Relaxed structures from a DFT study of Ga at the Σ5 (310)[001] symmetric tilt grain boundary in fcc Al

They can include metastable forms and reference structures, such as a clean host or a free molecule. Learned potentials proposed many of the starting structures, and made any amorphous part.

A periodic cell (Al175Ga), relaxed in r2SCAN with the first 24 atoms held:
176
Lattice="7.9893 6.3161 0 -7.9893 6.3161 0 0 0 28.652" pbc="T T T"
Al -0.998 0.87 0
Al -2.996 2.927 0
Al 0.999 2.927 0
Al -4.993 7.186 0
Al -0.999 7.186 0
Al 2.996 7.186 0
Al -2.996 9.243 0
Al 0.999 9.243 0
Al -2.996 5.407 1.286
Al 0.999 5.407 1.286
Al 4.993 5.407 1.286
Al 0.999 11.723 1.286
Al -0.998 3.461 1.794
Al 2.996 3.46 1.794
Al -0.999 9.777 1.794
Al 2.996 9.777 1.794
Al -0.998 3.461 26.858
Al 2.996 3.46 26.858
Al -0.999 9.777 26.858
Al 2.996 9.777 26.858
Al -2.996 5.407 27.366
Al 0.999 5.407 27.366
Al 4.993 5.407 27.366
Al 0.999 11.723 27.366
Al 1 1.571 2.379
Al -2.995 7.887 2.379
Al 1 7.886 2.378
Al 4.995 7.886 2.379
Al -4.993 6.022 3.042
Al -0.998 6.022 3.043
Al 2.997 6.022 3.041
Al 6.991 6.022 3.041
Al -2.991 4.093 3.724
Al 1.002 4.093 3.724
Al 4.998 4.094 3.723
Al 1.003 10.409 3.724
Al -0.994 2.209 4.3
Al -4.99 8.526 4.3
Al -0.995 8.526 4.3
Al 3.001 8.525 4.299
Al -6.985 6.636 4.947
Al -2.991 6.636 4.949
Al 1.004 6.636 4.949
Al 4.999 6.635 4.948
Al -4.985 4.742 5.578
Al -0.991 4.741 5.58
Al 3.002 4.742 5.578
Al -0.991 11.058 5.578
Al -2.988 2.841 6.216
Al 1.005 2.841 6.217
Al -2.99 9.157 6.216
Al 1.007 9.157 6.216
Al -0.987 0.941 6.84
Al -4.983 7.258 6.839
Al -0.988 7.258 6.842
Al 3.007 7.257 6.84
Al -2.986 5.364 7.486
Al 1.008 5.363 7.486
Al 5.002 5.364 7.483
Al 1.009 11.68 7.483
Al -0.985 3.466 8.112
Al 3.008 3.465 8.108
Al -0.985 9.783 8.105
Al 3.01 9.78 8.109
Al 1.011 1.565 8.745
Al -2.983 7.881 8.746
Al 1.011 7.88 8.747
Al 5.006 7.881 8.746
Al -4.978 5.985 9.373
Al -0.984 5.987 9.379
Al 3.01 5.986 9.375
Al 7.006 5.985 9.374
Al -2.976 4.098 10.03
Al 1.013 4.099 10.03
Al 5.009 4.097 10.023
Al 1.018 10.412 10.023
Al -0.983 2.209 10.602
Al -4.978 8.529 10.598
Al -0.981 8.533 10.594
Al 3.015 8.528 10.599
Al -6.969 6.596 11.283
Al -2.977 6.601 11.281
Al 1.018 6.602 11.284
Al 5.01 6.597 11.283
Al -4.969 4.735 11.946
Al 3.01 4.737 11.946
Al -0.979 11.049 11.943
Al -0.978 4.739 11.95
Al -2.976 2.843 12.529
Al 1.021 2.841 12.53
Al -2.976 9.165 12.524
Al 1.021 9.162 12.522
Al -0.98 0.894 13.041
Al -4.969 7.209 13.039
Ga -0.978 7.201 13.038
Al 3.012 7.208 13.04
Al -0.975 3.386 14.32
Al 3.03 3.373 14.322
Al -0.976 9.723 14.324
Al 3.005 9.688 14.322
Al -3.01 5.406 14.414
Al 1.057 5.405 14.419
Al 5.011 5.446 14.382
Al 1.026 11.763 14.373
Al -0.976 0.919 15.617
Al -4.973 7.233 15.618
Al -0.977 7.235 15.581
Al 3.018 7.233 15.619
Al -2.981 2.854 16.127
Al 1.019 2.853 16.127
Al -2.97 9.17 16.123
Al 1.007 9.17 16.123
Al -4.983 4.744 16.703
Al 3.019 4.743 16.704
Al -0.982 4.754 16.692
Al -0.981 11.07 16.709
Al -6.973 6.61 17.369
Al -2.974 6.611 17.358
Al 1.013 6.611 17.357
Al 5.012 6.61 17.368
Al -0.984 2.228 18.05
Al -4.977 8.541 18.049
Al -0.984 8.538 18.046
Al 3.007 8.541 18.049
Al -2.981 4.11 18.624
Al 1.014 4.11 18.624
Al 5.01 4.107 18.628
Al 1.012 10.423 18.628
Al -4.979 5.994 19.271
Al -0.986 5.993 19.268
Al 3.007 5.994 19.271
Al 7.004 5.995 19.274
Al 1.013 1.572 19.905
Al -2.981 7.887 19.903
Al 1.012 7.887 19.903
Al 5.006 7.888 19.905
Al -0.987 3.473 20.542
Al 3.007 3.474 20.543
Al -0.987 9.788 20.542
Al 3.008 9.79 20.543
Al -2.984 5.372 21.165
Al 1.009 5.372 21.165
Al 5.005 5.372 21.166
Al 1.01 11.687 21.166
Al -0.992 0.948 21.812
Al -4.986 7.264 21.812
Al -0.992 7.264 21.81
Al 3.003 7.263 21.811
Al -2.989 2.846 22.436
Al 1.005 2.846 22.437
Al -2.989 9.161 22.435
Al 1.005 9.161 22.435
Al -4.988 4.747 23.072
Al -0.994 4.747 23.072
Al 3 4.747 23.073
Al -0.995 11.062 23.073
Al -6.985 6.641 23.704
Al -2.99 6.641 23.703
Al 1.004 6.641 23.704
Al 4.999 6.64 23.704
Al -0.995 2.21 24.354
Al -4.989 8.527 24.353
Al -0.995 8.527 24.352
Al 2.999 8.526 24.353
Al -2.992 4.094 24.929
Al 1.003 4.093 24.929
Al 4.997 4.094 24.929
Al 1.003 10.41 24.929
Al -4.992 6.025 25.611
Al -0.997 6.025 25.611
Al 2.998 6.025 25.612
Al 6.993 6.025 25.612
Al 1 1.57 26.274
Al -2.995 7.886 26.273
Al 0.999 7.886 26.273
Al 4.995 7.886 26.274

A periodic cell (Al175Ga), relaxed in r2SCAN with the first 24 atoms held:
176
Lattice="7.9893 6.3161 0 -7.9893 6.3161 0 0 0 28.652" pbc="T T T"
Al -0.998 0.87 0
Al -2.996 2.927 0
Al 0.999 2.927 0
Al -4.993 7.186 0
Al -0.999 7.186 0
Al 2.996 7.186 0
Al -2.996 9.243 0
Al 0.999 9.243 0
Al -2.996 5.407 1.286
Al 0.999 5.407 1.286
Al 4.993 5.407 1.286
Al 0.999 11.723 1.286
Al -0.998 3.461 1.794
Al 2.996 3.46 1.794
Al -0.999 9.777 1.794
Al 2.996 9.777 1.794
Al -0.998 3.461 26.858
Al 2.996 3.46 26.858
Al -0.999 9.777 26.858
Al 2.996 9.777 26.858
Al -2.996 5.407 27.366
Al 0.999 5.407 27.366
Al 4.993 5.407 27.366
Al 0.999 11.723 27.366
Al 1 1.571 2.379
Al -2.994 7.887 2.379
Al 1 7.887 2.379
Al 4.995 7.887 2.379
Al -4.992 6.023 3.041
Al -0.998 6.022 3.041
Al 2.997 6.022 3.041
Al 6.991 6.022 3.042
Al -2.991 4.093 3.723
Al 1.004 4.093 3.724
Al 4.998 4.093 3.723
Al 1.003 10.409 3.723
Al -0.994 2.209 4.3
Al -4.989 8.526 4.3
Al -0.994 8.526 4.3
Al 3 8.526 4.299
Al -6.985 6.636 4.948
Al -2.99 6.637 4.948
Al 1.004 6.636 4.948
Al 4.999 6.636 4.948
Al -4.985 4.741 5.578
Al -0.991 4.741 5.579
Al 3.004 4.741 5.578
Al -0.99 11.057 5.579
Al -2.989 2.84 6.216
Al 1.007 2.84 6.216
Al -2.988 9.157 6.216
Al 1.006 9.156 6.216
Al -0.987 0.941 6.84
Al -4.981 7.257 6.84
Al -0.987 7.258 6.841
Al 3.007 7.257 6.839
Al -2.986 5.364 7.484
Al 1.009 5.364 7.484
Al 5.003 5.363 7.485
Al 1.009 11.68 7.485
Al -0.985 3.465 8.108
Al 3.011 3.465 8.107
Al -0.985 9.781 8.112
Al 3.009 9.781 8.107
Al 1.013 1.563 8.745
Al -2.982 7.88 8.746
Al 1.011 7.881 8.746
Al 5.006 7.88 8.745
Al -4.979 5.985 9.375
Al -0.983 5.986 9.375
Al 3.012 5.986 9.375
Al 7.006 5.985 9.376
Al -2.98 4.096 10.023
Al 1.017 4.096 10.023
Al 5.011 4.097 10.028
Al 1.015 10.412 10.028
Al -0.982 2.208 10.598
Al -4.976 8.528 10.597
Al -0.981 8.527 10.605
Al 3.012 8.529 10.597
Al -6.969 6.598 11.285
Al -2.975 6.599 11.283
Al 1.019 6.598 11.283
Al 5.013 6.598 11.284
Al -4.974 4.738 11.945
Al -0.978 4.727 11.935
Al 3.017 4.738 11.944
Al -0.978 11.054 11.947
Al -2.977 2.843 12.526
Al 1.022 2.842 12.527
Al -2.972 9.158 12.528
Al 1.018 9.158 12.528
Al -0.978 0.9 13.039
Al -4.966 7.221 13.038
Al -0.976 7.195 13.037
Al 3.011 7.22 13.038
Al -0.976 3.392 14.322
Al 3.022 3.392 14.322
Ga -0.977 9.696 14.321
Al 3.015 9.708 14.323
Al -2.98 5.447 14.357
Al 1.025 5.447 14.362
Al 5.005 5.465 14.364
Al 1.032 11.779 14.359
Al -0.977 0.916 15.614
Al -4.966 7.238 15.616
Al -0.979 7.215 15.615
Al 3.009 7.238 15.617
Al -2.981 2.855 16.126
Al 1.018 2.855 16.125
Al -2.978 9.173 16.125
Al 1.013 9.173 16.124
Al -4.977 4.75 16.703
Al -0.982 4.74 16.71
Al 3.013 4.75 16.703
Al -0.981 11.065 16.7
Al -6.972 6.608 17.364
Al -2.978 6.609 17.367
Al 1.014 6.609 17.366
Al 5.009 6.607 17.364
Al -0.985 8.54 18.045
Al -0.985 2.221 18.05
Al -4.98 8.542 18.053
Al 3.009 8.542 18.053
Al -2.982 4.108 18.628
Al 1.014 4.108 18.628
Al 5.009 4.108 18.624
Al 1.013 10.424 18.623
Al -4.981 5.993 19.273
Al -0.986 5.994 19.273
Al 3.009 5.994 19.273
Al 7.003 5.994 19.272
Al 1.013 1.571 19.905
Al -2.981 7.888 19.903
Al 1.011 7.889 19.904
Al 5.007 7.887 19.905
Al -0.987 3.472 20.543
Al 3.008 3.474 20.544
Al -0.987 9.789 20.54
Al 3.007 9.79 20.544
Al -2.985 5.372 21.167
Al 1.01 5.372 21.167
Al 5.004 5.371 21.166
Al 1.01 11.687 21.166
Al -0.992 0.948 21.812
Al -4.986 7.264 21.812
Al -0.992 7.265 21.811
Al 3.002 7.264 21.812
Al -2.99 2.845 22.436
Al 1.006 2.846 22.436
Al -2.989 9.163 22.436
Al 1.005 9.162 22.436
Al -4.989 4.747 23.074
Al -0.994 4.747 23.073
Al 3 4.747 23.074
Al -0.994 11.062 23.073
Al -6.985 6.641 23.704
Al -2.99 6.641 23.704
Al 1.004 6.641 23.704
Al 4.999 6.641 23.704
Al -0.995 2.211 24.353
Al -4.99 8.527 24.353
Al -0.995 8.527 24.353
Al 2.999 8.527 24.353
Al -2.992 4.094 24.93
Al 1.003 4.094 24.929
Al 4.997 4.094 24.929
Al 1.003 10.41 24.929
Al -4.991 6.025 25.612
Al -0.996 6.025 25.612
Al 2.998 6.025 25.612
Al 6.993 6.025 25.612
Al 0.999 1.57 26.274
Al -2.995 7.887 26.274
Al 0.999 7.887 26.273
Al 4.994 7.886 26.274

A periodic cell (Al175Ga), relaxed in r2SCAN with the first 24 atoms held:
176
Lattice="7.9893 6.3161 0 -7.9893 6.3161 0 0 0 28.652" pbc="T T T"
Al -0.998 0.87 0
Al -2.996 2.927 0
Al 0.999 2.927 0
Al -4.993 7.186 0
Al -0.999 7.186 0
Al 2.996 7.186 0
Al -2.996 9.243 0
Al 0.999 9.243 0
Al -2.996 5.407 1.286
Al 0.999 5.407 1.286
Al 4.993 5.407 1.286
Al 0.999 11.723 1.286
Al -0.998 3.461 1.794
Al 2.996 3.46 1.794
Al -0.999 9.777 1.794
Al 2.996 9.777 1.794
Al -0.998 3.461 26.858
Al 2.996 3.46 26.858
Al -0.999 9.777 26.858
Al 2.996 9.777 26.858
Al -2.996 5.407 27.366
Al 0.999 5.407 27.366
Al 4.993 5.407 27.366
Al 0.999 11.723 27.366
Al 1.001 1.57 2.376
Al -2.994 7.886 2.376
Al 1 7.886 2.377
Al 4.995 7.886 2.376
Al -4.992 6.022 3.038
Al -0.998 6.022 3.039
Al 2.997 6.022 3.038
Al 6.992 6.021 3.038
Al -2.992 4.091 3.721
Al 1.003 4.092 3.72
Al 4.998 4.091 3.72
Al 1.003 10.408 3.72
Al -0.994 2.208 4.295
Al -4.989 8.524 4.296
Al -0.995 8.524 4.296
Al 3 8.524 4.295
Al -6.984 6.634 4.944
Al -2.99 6.633 4.943
Al 1.004 6.634 4.944
Al 4.999 6.634 4.943
Al -4.985 4.739 5.574
Al -0.991 4.739 5.574
Al 3.003 4.739 5.572
Al -0.991 11.055 5.573
Al -2.988 2.837 6.211
Al 1.006 2.837 6.21
Al -2.988 9.153 6.211
Al 1.007 9.153 6.211
Al -0.988 0.938 6.833
Al -4.982 7.253 6.833
Al -0.987 7.253 6.834
Al 3.008 7.254 6.833
Al -2.986 5.359 7.478
Al 1.008 5.359 7.478
Al 5.003 5.36 7.475
Al 1.01 11.675 7.478
Al -0.986 3.46 8.102
Al 3.009 3.46 8.101
Al -0.984 9.777 8.101
Al 3.011 9.776 8.102
Al 1.012 1.56 8.736
Al -2.982 7.875 8.737
Al 1.012 7.877 8.736
Al 5.007 7.877 8.739
Al -4.976 5.979 9.368
Al -0.984 5.979 9.368
Al 3.009 5.983 9.362
Al 7.009 5.983 9.362
Al -2.979 4.09 10.021
Al 1.014 4.091 10.018
Al 5.011 4.093 10.012
Al 1.018 10.408 10.019
Al -0.978 2.209 10.594
Al -4.98 8.518 10.587
Al -0.978 8.519 10.587
Al 3.009 8.524 10.594
Al -6.967 6.596 11.271
Al -2.975 6.591 11.277
Al 1.017 6.596 11.271
Al 5.014 6.599 11.263
Al -4.974 4.731 11.943
Al -0.977 4.732 11.943
Al 3.009 4.728 11.919
Al -0.971 11.045 11.918
Al -2.974 2.833 12.521
Al 1.025 2.84 12.531
Al -2.974 9.141 12.494
Al 1.016 9.156 12.531
Al -0.97 0.888 13.034
Al -4.975 7.21 13.038
Al -0.975 7.21 13.037
Al 3.01 7.205 13.035
Al -0.98 3.38 14.321
Al 3.051 3.399 14.318
Al -1.01 9.717 14.318
Al 3.024 9.696 14.321
Al -2.974 5.441 14.365
Al 1.022 5.432 14.368
Ga 5.012 5.515 14.447
Al 1.019 11.749 14.37
Al -0.956 0.925 15.625
Al -4.973 7.236 15.616
Al -0.978 7.237 15.615
Al 2.995 7.242 15.625
Al -2.979 2.854 16.131
Al 1.025 2.864 16.121
Al 1.007 9.181 16.121
Al -2.979 9.161 16.156
Al -4.978 4.75 16.703
Al -0.981 4.749 16.703
Al 3.006 4.748 16.724
Al -0.974 11.065 16.725
Al -6.967 6.614 17.379
Al -2.979 6.606 17.372
Al 1.009 6.614 17.378
Al 5.011 6.62 17.384
Al -0.981 2.23 18.056
Al -4.983 8.54 18.061
Al -0.982 8.54 18.06
Al 3.006 8.546 18.057
Al -2.981 4.108 18.631
Al 1.011 4.11 18.634
Al 5.008 4.112 18.638
Al 1.016 10.426 18.633
Al -4.978 5.993 19.28
Al -0.988 5.994 19.279
Al 3.007 5.998 19.283
Al 7.005 5.997 19.283
Al 1.012 1.573 19.913
Al -2.982 7.889 19.911
Al 1.012 7.89 19.913
Al 5.007 7.892 19.912
Al -0.988 3.475 20.55
Al -0.987 9.791 20.549
Al 3.008 9.791 20.55
Al 3.006 3.475 20.55
Al -2.985 5.372 21.172
Al 1.009 5.373 21.172
Al 5.005 5.374 21.174
Al 1.011 11.688 21.172
Al -0.992 0.95 21.818
Al -4.986 7.265 21.817
Al -0.992 7.265 21.817
Al 3.003 7.266 21.818
Al -2.989 2.847 22.441
Al 1.005 2.847 22.442
Al -2.99 9.164 22.44
Al 1.005 9.163 22.442
Al -4.989 4.748 23.078
Al -0.994 4.748 23.078
Al 3 4.748 23.078
Al -0.994 11.064 23.078
Al -6.985 6.642 23.709
Al -2.99 6.641 23.708
Al 1.004 6.642 23.709
Al 4.999 6.642 23.709
Al -0.995 2.212 24.357
Al -4.99 8.528 24.356
Al -0.996 8.527 24.356
Al 3 8.528 24.357
Al -2.992 4.095 24.932
Al 1.003 4.094 24.932
Al 4.998 4.095 24.932
Al 1.003 10.41 24.932
Al -4.991 6.026 25.614
Al -0.997 6.026 25.615
Al 2.998 6.026 25.615
Al 6.993 6.025 25.615
Al 1 1.571 26.276
Al -2.995 7.886 26.276
Al 1 7.887 26.275
Al 4.995 7.887 26.276

A periodic cell (Al175Ga), relaxed in r2SCAN with the first 24 atoms held:
176
Lattice="7.9893 6.3161 0 -7.9893 6.3161 0 0 0 28.652" pbc="T T T"
Al -0.998 0.87 0
Al -2.996 2.927 0
Al 0.999 2.927 0
Al -4.993 7.186 0
Al -0.999 7.186 0
Al 2.996 7.186 0
Al -2.996 9.243 0
Al 0.999 9.243 0
Al -2.996 5.407 1.286
Al 0.999 5.407 1.286
Al 4.993 5.407 1.286
Al 0.999 11.723 1.286
Al -0.998 3.461 1.794
Al 2.996 3.46 1.794
Al -0.999 9.777 1.794
Al 2.996 9.777 1.794
Al -0.998 3.461 26.858
Al 2.996 3.46 26.858
Al -0.999 9.777 26.858
Al 2.996 9.777 26.858
Al -2.996 5.407 27.366
Al 0.999 5.407 27.366
Al 4.993 5.407 27.366
Al 0.999 11.723 27.366
Al 1 1.568 2.377
Al -2.994 7.884 2.378
Al 1 7.884 2.377
Al 4.995 7.885 2.377
Al -4.993 6.019 3.041
Al -0.999 6.019 3.04
Al 2.997 6.019 3.04
Al 6.991 6.018 3.04
Al -2.992 4.088 3.722
Al 1.003 4.088 3.721
Al 4.998 4.088 3.721
Al 1.003 10.404 3.721
Al -0.995 2.203 4.297
Al -4.99 8.519 4.297
Al -0.995 8.52 4.298
Al 3 8.519 4.297
Al -6.985 6.629 4.945
Al -2.99 6.628 4.946
Al 1.004 6.628 4.945
Al 4.999 6.628 4.944
Al -4.986 4.732 5.575
Al -0.991 4.732 5.576
Al 3.003 4.732 5.574
Al -0.991 11.048 5.574
Al -2.989 2.83 6.214
Al 1.006 2.83 6.212
Al -2.989 9.146 6.213
Al 1.007 9.146 6.212
Al -0.988 0.929 6.835
Al -4.982 7.244 6.836
Al -0.987 7.245 6.837
Al 3.008 7.245 6.835
Al -2.986 5.35 7.48
Al 1.009 5.349 7.479
Al 5.003 5.35 7.478
Al 1.008 11.664 7.48
Al -0.985 3.449 8.106
Al 3.009 3.45 8.104
Al -0.985 9.766 8.104
Al 3.009 9.765 8.106
Al 1.01 1.548 8.738
Al -2.983 7.863 8.74
Al 1.014 7.864 8.739
Al 5.006 7.864 8.743
Al -4.981 5.966 9.368
Al -0.981 5.966 9.368
Al 3.01 5.969 9.367
Al 7.007 5.97 9.367
Al -2.979 4.074 10.02
Al 1.019 4.079 10.023
Al 5.011 4.079 10.014
Al 1.013 10.395 10.024
Al -0.977 2.193 10.601
Al -4.985 8.501 10.586
Al -0.973 8.502 10.588
Al 3.007 8.509 10.602
Al -6.974 6.583 11.281
Al -2.975 6.566 11.268
Al 1.024 6.583 11.281
Al 5.014 6.585 11.272
Al -4.981 4.716 11.934
Al -0.971 4.716 11.933
Al 3.016 4.722 11.932
Al -0.98 11.038 11.931
Al -2.975 2.829 12.525
Al 1.034 2.824 12.537
Ga -2.975 9.116 12.499
Al 1.006 9.141 12.538
Al -0.989 0.872 13.048
Al -4.974 7.184 13.041
Al -0.976 7.183 13.041
Al 3.028 7.189 13.048
Al -0.974 3.392 14.316
Al 3.065 3.395 14.312
Al -1.022 9.712 14.313
Al 3.016 9.708 14.317
Al -2.976 5.442 14.398
Al 1.029 5.438 14.398
Al 1.011 11.756 14.398
Al 5.013 5.505 14.53
Al -0.957 0.949 15.626
Al -4.964 7.257 15.616
Al -0.986 7.257 15.616
Al 2.996 7.265 15.626
Al -2.978 2.873 16.126
Al 1.029 2.883 16.119
Al 1.003 9.199 16.119
Al -2.979 9.186 16.165
Al -4.977 4.764 16.701
Al -0.982 4.763 16.7
Al 3.009 4.766 16.707
Al -0.977 11.083 16.708
Al -6.965 6.628 17.37
Al -2.978 6.619 17.375
Al 1.008 6.627 17.37
Al 5.011 6.63 17.367
Al -0.982 2.243 18.053
Al -4.981 8.557 18.058
Al -0.982 8.556 18.059
Al 3.007 8.559 18.054
Al -2.98 4.12 18.63
Al 1.012 4.123 18.63
Al 5.009 4.126 18.639
Al 1.015 10.439 18.631
Al -4.979 6.005 19.276
Al -0.986 6.006 19.276
Al 3.009 6.009 19.272
Al 7.005 6.009 19.272
Al 1.012 1.585 19.908
Al -2.982 7.9 19.911
Al 1.014 7.9 19.909
Al 5.008 7.901 19.908
Al -0.987 3.486 20.547
Al 3.007 3.486 20.548
Al -0.986 9.802 20.548
Al 3.008 9.802 20.547
Al -2.985 5.382 21.17
Al 1.011 5.383 21.168
Al 5.005 5.384 21.171
Al 1.01 11.699 21.169
Al -0.992 0.958 21.815
Al -4.986 7.274 21.815
Al -0.991 7.274 21.815
Al 3.003 7.274 21.815
Al -2.989 2.854 22.438
Al 1.005 2.855 22.439
Al -2.989 9.171 22.439
Al 1.006 9.17 22.439
Al -4.989 4.755 23.076
Al -0.994 4.754 23.075
Al 3.001 4.755 23.076
Al -0.994 11.071 23.076
Al -6.985 6.647 23.707
Al -2.99 6.647 23.706
Al 1.004 6.647 23.707
Al 4.999 6.648 23.707
Al -0.995 2.216 24.354
Al -4.99 8.532 24.355
Al -0.996 8.532 24.355
Al 2.999 8.532 24.354
Al -2.992 4.098 24.93
Al 1.003 4.098 24.931
Al 4.998 4.099 24.93
Al 1.003 10.414 24.93
Al -4.991 6.028 25.614
Al -0.997 6.028 25.614
Al 2.998 6.029 25.614
Al 6.993 6.028 25.614
Al 1 1.572 26.275
Al -2.995 7.888 26.274
Al 1 7.889 26.275
Al 4.995 7.889 26.274

A periodic cell (Al175Ga), relaxed in r2SCAN with the first 24 atoms held:
176
Lattice="7.9893 6.3161 0 -7.9893 6.3161 0 0 0 28.652" pbc="T T T"
Al -0.998 0.87 0
Al -2.996 2.927 0
Al 0.999 2.927 0
Al -4.993 7.186 0
Al -0.999 7.186 0
Al 2.996 7.186 0
Al -2.996 9.243 0
Al 0.999 9.243 0
Al -2.996 5.407 1.286
Al 0.999 5.407 1.286
Al 4.993 5.407 1.286
Al 0.999 11.723 1.286
Al -0.998 3.461 1.794
Al 2.996 3.46 1.794
Al -0.999 9.777 1.794
Al 2.996 9.777 1.794
Al -0.998 3.461 26.858
Al 2.996 3.46 26.858
Al -0.999 9.777 26.858
Al 2.996 9.777 26.858
Al -2.996 5.407 27.366
Al 0.999 5.407 27.366
Al 4.993 5.407 27.366
Al 0.999 11.723 27.366
Al 1 1.568 2.376
Al -2.994 7.884 2.377
Al 0.999 7.885 2.377
Al 4.995 7.885 2.376
Al -4.992 6.019 3.039
Al -0.998 6.019 3.039
Al 2.996 6.019 3.039
Al 6.991 6.019 3.038
Al -2.992 4.088 3.721
Al 1.003 4.088 3.72
Al 4.998 4.088 3.72
Al 1.002 10.405 3.721
Al -0.995 2.205 4.295
Al -4.989 8.52 4.296
Al -0.995 8.52 4.298
Al 2.999 8.521 4.296
Al -6.985 6.629 4.942
Al -2.99 6.629 4.944
Al 1.003 6.629 4.945
Al 4.998 6.629 4.942
Al -4.985 4.733 5.573
Al -0.991 4.733 5.575
Al 3.003 4.733 5.573
Al -0.992 11.05 5.573
Al -2.988 2.832 6.211
Al 1.005 2.831 6.21
Al -2.989 9.146 6.212
Al 1.006 9.147 6.213
Al -0.988 0.933 6.83
Al -4.982 7.246 6.833
Al -0.987 7.246 6.837
Al 3.007 7.247 6.832
Al -2.986 5.349 7.48
Al 1.007 5.351 7.479
Al 5.001 5.352 7.474
Al 1.01 11.668 7.475
Al -0.986 3.45 8.108
Al 3.008 3.45 8.103
Al -0.985 9.769 8.103
Al 3.011 9.767 8.104
Al 1.013 1.553 8.736
Al -2.984 7.864 8.738
Al 1.012 7.864 8.738
Al 5.005 7.868 8.736
Al 7.006 5.978 9.347
Al -4.975 5.971 9.362
Al -0.984 5.967 9.372
Al 3.007 5.971 9.362
Al -2.979 4.079 10.025
Al 1.014 4.079 10.025
Al 5.005 4.079 10.009
Al 1.022 10.395 10.011
Al -0.981 2.189 10.605
Al -4.977 8.508 10.594
Al -0.982 8.502 10.584
Al 3.013 8.508 10.596
Al -6.966 6.587 11.261
Al -2.979 6.585 11.282
Al 1.023 6.585 11.282
Al 5.007 6.587 11.261
Al -4.972 4.719 11.931
Al -0.979 4.728 11.947
Al 3.014 4.718 11.93
Ga -0.979 11.044 11.916
Al -2.97 2.818 12.528
Al 1.016 2.818 12.528
Al -2.981 9.139 12.52
Al 1.027 9.139 12.521
Al -4.991 7.185 13.047
Al -0.977 7.217 13.039
Al 3.035 7.184 13.048
Al -0.98 0.84 13.052
Al -0.975 3.382 14.32
Al 3.023 3.394 14.316
Al -0.977 9.742 14.302
Al 3.015 9.71 14.316
Al -2.967 5.444 14.381
Al 1.013 5.446 14.385
Al 4.98 5.471 14.563
Al 1.052 11.786 14.557
Al -0.976 0.941 15.628
Al -4.946 7.264 15.627
Al -0.978 7.26 15.617
Al 2.99 7.264 15.628
Al -2.982 2.872 16.128
Al 1.021 2.872 16.128
Al -2.97 9.193 16.133
Al 1.008 9.193 16.131
Al -4.969 4.762 16.71
Al -0.981 4.762 16.699
Al 3.006 4.761 16.71
Al -0.981 11.079 16.718
Al -6.966 6.629 17.375
Al -2.972 6.623 17.375
Al 1.009 6.622 17.376
Al 5.006 6.628 17.375
Al -0.984 2.24 18.056
Al -4.977 8.559 18.058
Al -0.984 8.557 18.057
Al 3.009 8.558 18.059
Al -2.977 4.12 18.634
Al 1.011 4.121 18.634
Al 5.006 4.122 18.637
Al 1.016 10.438 18.638
Al -4.978 6.006 19.276
Al -0.985 6.005 19.28
Al 3.008 6.006 19.276
Al 7.004 6.008 19.275
Al 1.013 1.584 19.912
Al -2.982 7.899 19.911
Al 1.013 7.899 19.91
Al 5.008 7.9 19.912
Al -0.987 3.485 20.549
Al -0.987 9.802 20.55
Al 3.008 9.801 20.55
Al 3.008 3.486 20.55
Al -2.984 5.381 21.172
Al 1.01 5.382 21.173
Al 5.005 5.383 21.171
Al 1.01 11.699 21.172
Al -0.991 0.957 21.817
Al -4.985 7.273 21.816
Al -0.991 7.273 21.817
Al 3.003 7.273 21.817
Al -2.989 2.853 22.442
Al 1.006 2.854 22.441
Al -2.988 9.17 22.44
Al 1.006 9.17 22.441
Al -4.988 4.753 23.077
Al -0.994 4.753 23.077
Al 3.001 4.754 23.077
Al -0.994 11.07 23.077
Al -6.985 6.646 23.708
Al -2.99 6.646 23.709
Al 1.004 6.647 23.708
Al 5 6.647 23.709
Al -0.995 2.215 24.355
Al -4.99 8.531 24.355
Al -0.995 8.531 24.356
Al 2.999 8.532 24.356
Al -2.992 4.098 24.932
Al 1.004 4.098 24.932
Al 4.998 4.098 24.931
Al 1.003 10.414 24.931
Al -4.991 6.028 25.615
Al -0.997 6.028 25.615
Al 2.998 6.028 25.615
Al 6.993 6.028 25.615
Al 1 1.572 26.275
Al -2.995 7.888 26.276
Al 1 7.888 26.276
Al 4.994 7.888 26.275
